Computed values

Task: estimate the TASK result for interstitial Na near the interface of amorphous HfO2 on amorphous InGaZn4O7 (1.0 Å into the amorphous InGaZn4O7 from interface 2, bonded to 6 O + 1 Zn at charge +1) (remark: one site in one model; shallow levels aren't counted; includes a wider rearrangement of the stack; the defect moves or rebonds away from this site).
Answer: stable charge across the gap of amorphous InGaZn4O7 1 e

Q: What does HISS give for silicon on the aluminum site near the interface of a-Al2O3 on a-InGaZn4O7 (distance to interface 1 = 0.8 Å, in a-Al2O3, O coordination number 4) (remark: one site in one model; shallow levels aren't counted)?
A: The stable charge across the gap of amorphous InGaZn4O7 is 1 e.